Computed values

With HSE06+D3(BJ)//r2SCAN+rVV10, we obtain for a single Ag adatom on α-cristobalite SiO2(101) with 2.4 OSiMe3 and 2.4 OH per nm² (unreacted with the surface) (remark: the same calculation in r2SCAN+rVV10 missed its lab check; an atom lies within the surface) a binding energy against the free atom (positive if bound) of 0.48 eV.
Calculations on a Ga atom (bonded to 4 O at 1.83 to 1.87 Å) (the higher in coupling of 2 such) in In-Ga-O in the amorphous phase (In:Ga at. ratio 1:2) (defect-free, quenched sample 7) with r2SCAN with semicore states (remark: such values missed their lab check; a learned potential made the glass) yield a quadrupole coupling C_Q of ⁷¹Ga of 13.0 MHz.
Calculations on the [TiO(C6H5O3)(OH)3]²⁻ anion in water (distorted octahedral, singlet, ligand bound by 1 carbonyl O and 1 phenolic O; ligand, in any protonation state: maltolate) with ωB97M-V/SMD//B3LYP-D4 with no outer waters yield a HOMO energy of -7.863 eV, a LUMO energy (may be a diffuse state) of 0.869 eV, a continuum solvation energy of -950.7 kJ/mol and a dipole moment (about the center of mass) of 26.56 D.
Calculations on a nearest-neighbor Vac_{O}–Hf_{Al} pair in α-aluminum(III) oxide (charge -2, spin 1/2, about C1 symmetry, nucleus: Hf with 5 O at 2.10 to 2.33 Å, part of the defect and with the most spin) with HSE yield a net spin on the atom (in its Voronoi cell) of 0.437 electrons, a net s spin on the atom (in its PAW sphere) of 0.002 electrons, a net p spin on the atom (in its PAW sphere) of 0.008 electrons and a net d spin on the atom (in its PAW sphere) of 0.362 electrons.
Calculations on the reaction ZrCpCl* → ZrCl* + (Cp)* on Al-terminated D023-ZrAl3(110) with rev-vdW-DF2 (remark: a much lower path may exist; DFT didn't follow the whole path) yield a Zr-C distance in the transition state (breaking bond) of 4.04 Å, a magnitude of the transition state's imaginary frequency (rigid slab) of 72 cm-1, a net Bader charge on the adsorbate in the transition state of -0.19 e and a zero-point correction to the forward barrier of -0.06 eV.
With HISS, we obtain for gallium on the hafnium site near the interface of a-HfO2 on a-InGa3Zn2O8 (6.1 Å into the amorphous HfO2 from interface 1, at a site bonded to 7 O, Fermi level at the VBM of amorphous InGa3Zn2O8, against α-Ga and hcp Hf) (remark: one site in one model; includes a wider rearrangement of the stack; a hybrid's energy for a metal is a doubtful reference; not checked against measurements) a formation energy (charge +2) of 3.40 eV and a formation energy (charge +1) of 5.31 eV.
With r²SCAN, we obtain for a Zn atom (bonded to 4 O and 1 H; to 5 O without the defect; 2.24 Å from the defect) at an O vacancy with one H 2.0 Å away (charge -1; as H on metal; the missing O was bonded to 3 In and 1 Ga; the metals nearest to the vacant site are Ga at 1.8 Å, In at 1.8 Å, In at 2.2 Å, In at 2.4 Å and Ga at 3.8 Å) in amorphous In-Ga-Zn oxide (In:Ga:Zn = 3:2:1) (remark: not checked against measurements; a learned potential made the glass; it may ionize in a larger cell; metals trap two of the electrons, and in HSE06 such forms are almost never as stable as charge +1; without the cell's charged background, about 0.2 eV higher per unit of positive charge; with the core hole its sign may differ) an initial-state Zn 1s binding-energy shift (relative to its element's mean in the defect-free film) of -0.01 eV and an initial-state Zn 1s binding-energy shift (relative to the same atom without the defect) of 0.07 eV.
Calculations on the reaction NH3(g) → NH2* + H* (dissociative adsorption) at the two atoms of one dimer (bare As and bare As) on clean GaAs(001) with the c(4×4)β reconstruction (the dimer is the middle one of its block, 1.28 nm² cell) with r2SCAN+rVV10 (remark: other bonds change too) yield a zero-point correction to the reaction energy (from the separated reactants to the product) of -0.04 eV.
Calculations on C on N's site next to C on Si's site in β-Si3N4 (P63/m) (in its lowest form at each charge) with HSE (remark: the supercell may bias an open shell's anisotropy; not checked against measurements) yield a lowest principal value of the elastic dipole (positive if it expands the crystal) (charge 0) of -17.9 eV, a middle principal value of the elastic dipole (positive if it expands the crystal) (charge 0) of -11.1 eV and a highest principal value of the elastic dipole (positive if it expands the crystal) (charge 0) of -7.8 eV.
With DD-PBE0 on HSE06 geometries, we obtain for vanadium substituting for Ti in antiferrodistortive strontium titanium trioxide (charge 0, spin 1/2, about C1 symmetry, nucleus: V with 6 O at 1.75 to 2.02 Å, part of the defect and with the most spin) (remark: some of the distortion may be the host's own) a net spin on the atom (in its Voronoi cell) of 0.916 electrons.
With LDA, we obtain for polar orthorhombic (Pca21) Hf0.5Zr0.5O2 with Sc on 12.5% of the cation sites and W on 6.25% of the cation sites (stress-free, one quasi-random Hf13Zr13Sc4W2O64 cell, single domain, axis 1 the long one and 3 along the polarization as counted from fluorite) (remark: not checked against measurements) a piezoelectric constant e33 of -1.77 C/m², a piezoelectric constant e31 of -1.74 C/m², a piezoelectric constant e32 of -1.70 C/m², a piezoelectric constant e15 of -0.29 C/m² and a piezoelectric constant e24 of 0.71 C/m².
With r²SCAN, we obtain for Zn on Al's site in Ni2Al3 (P-3m1) (the lowest of the inequivalent sites) (remark: not checked against measurements) a solution energy (against bulk Zn and bulk Al) of 0.84 eV.
Calculations on a Zn atom (bonded to 4 O at 1.93 to 2.12 Å) in amorphous In-Ga-Zn oxide (In:Ga:Zn = 1:3:6) (defect-free, quenched sample 8) with LAK on r2SCAN geometries (remark: such values missed their lab check; a learned potential made the glass) yield a quadrupole coupling C_Q of ⁶⁷Zn of 20.5 MHz.
With optB88-vdW//rev-vdW-DF2, we obtain for N2O* dissociation to N2* and O* on the Ir(111) surface at a Cp precoverage of 1.9 nm⁻² (1.61 nm² cell) (remark: the same calculation in rev-vdW-DF2 missed its lab check on clean surfaces' barriers; the layer has a lower arrangement that the search missed; counts from the reactant's rearranged layer; the top may be too high, as its layer is in a higher form than the reactant's) a reverse activation barrier from the separately adsorbed products of 2.14 eV and an energy of the transition state relative to the gas-phase reactant of -0.80 eV.
Calculations on a nearest-neighbor H_{i}–Vac_{As} pair in aluminium arsenide (AlAs) (charge +2, C3v symmetry) with r²SCAN yield a bond length H-Al (at the defect, 64-site cell, one k-point) of 1.661 Å and a net spin moment of 0 μB.
With r2SCAN+rVV10, we obtain for the etch step *RuO2 + *F → RuO2F(g) (the Ru is an adatom, and takes F from the terrace) on Ru(10-10) with 9.8 F per nm² on its terrace (0.92 nm² cell) (remark: not checked against measurements; r2SCAN+rVV10's magnetism here may be an artefact; the open-shell product is less sure) a reaction energy (to the separated products) of 4.67 eV, a desorption energy of the gaseous product of 4.64 eV and a desorption energy of the gaseous product (from its lowest adsorbed form found) of 4.95 eV.
With ωB97M-V/SMD//B3LYP-D4 with no outer waters, we obtain for aqueous [Sn(C2O4)2]²⁻ (distorted seesaw, singlet, ligand bound by 4 carboxyl O; ligand, in any protonation state: oxalate) a HOMO energy of -9.180 eV, a LUMO energy (may be a diffuse state) of 0.804 eV, a continuum solvation energy of -737.3 kJ/mol and a dipole moment (about the center of mass) of 14.86 D.
Calculations on cleavage on the (100) plane of InP (F-43m) (cut between atomic planes 1.48 Å apart, with P outermost on one side and In on the other) with r2SCAN+rVV10 on r2SCAN geometries (remark: not checked against measurements) yield a peak traction (in rigid separation, estimated at r2SCAN's peak opening) of 24.6 GPa.
With optB86b-vdW on r2SCAN geometries, we obtain for Bi solute in tetragonal Nb4N3 (I4/mmm) (rich limits set by the pure elements or spontaneous vacancies, ignoring other compounds) (remark: the same calculation in r2SCAN missed its lab check; this route is in doubt) an equilibrium activation energy of diffusion by Nb vacancies, from its most stable site (Nb-rich) of 5.04 eV and an equilibrium activation energy of diffusion by Nb vacancies, from its most stable site (N-rich) of 3.03 eV.
With r2SCAN+rVV10, we obtain for 3-atom tin cluster on the (111) surface of platinum (lowest flat-lying form) (remark: the program warned about an electronic state) a shortest Sn-Sn distance within the cluster of 3.59 Å, a shortest distance to a surface Pt atom of 2.60 Å, a net Bader charge on the cluster of 2.25 e, a net Hirshfeld spin moment on the cluster of 0.0 μB and an adhesion energy against the free cluster frozen in this shape (positive if bound) of 13.24 eV.
With r²SCAN, we obtain for an O atom (bonded to 2 Ga and 1 Zn; 2.86 Å from the defect) at an O vacancy with one H 3.2 Å away (charge -1; as H on metal; the missing O was bonded to 1 In, 1 Ga and 2 Zn; the metals nearest to the vacant site are Ga at 1.5 Å, In at 1.9 Å, Zn at 2.2 Å, In at 3.0 Å and In at 3.6 Å) in a-In–Ga–Zn–O with cation ratio In:Ga:Zn = 2:1:2 (remark: not checked against measurements; a learned potential made the glass; metals trap two of the electrons, and in HSE06 such forms are almost never as stable as charge +1; without the cell's charged background, about 0.2 eV higher per unit of positive charge; with the core hole its sign may differ) an initial-state O 1s binding-energy shift (relative to its element's mean in the defect-free film) of 0.43 eV and an initial-state O 1s binding-energy shift (relative to the same atom without the defect) of 0.01 eV.
Calculations on the gas-phase protolysis YCp3 + N2H4 → Y(NH2NH)Cp2 + CpH with transition-state theory with Eckart tunneling on ωB97M-V//ωB97X-D3(BJ) (remark: this method missed its lab check on rates) yield a log10 of the rate constant in cm³ molecule⁻¹ s⁻¹ (100 °C, high-pressure limit) of -21.7, a log10 of the rate constant in cm³ molecule⁻¹ s⁻¹ (200 °C, high-pressure limit) of -20.1, a log10 of the rate constant in cm³ molecule⁻¹ s⁻¹ (300 °C, high-pressure limit) of -19.0 and a log10 of the rate constant in cm³ molecule⁻¹ s⁻¹ (400 °C, high-pressure limit) of -18.2.
With r²SCAN, we obtain for Ti_{Al} in cubic ordered In0.25Al0.75As (P-43m) (an ordered alloy) (remark: the spin is unsure) a unpaired electrons (charge +1) of 0.0, a unpaired electrons (charge 0) of 1, a unpaired electrons (charge -1) of 2, a local moment on the Ti atom (charge 0, in its PAW sphere) of 0.92 μB and a local moment on the Ti atom (charge -1, in its PAW sphere) of 1.51 μB.
Calculations on O on Se's site next to interstitial H in 2H-WSe2 (P63/mmc) (2H polytype, at the measured lattice, charge 0, C3v symmetry, local vibrational mode: the 3rd highest of 4) with HSE yield a harmonic wavenumber (72-site cell, one k-point) of 448 cm-1.